Formula  Symmetry  Theory  Computed band gap [eV]
monoclinic silver vanadium sulfide Ag3VS4  C2/c, no. 15  hybrid DFT (HSE06)  1.23
K3Ag3Ta2S8  C2/c  hybrid DFT (HSE06)  3.21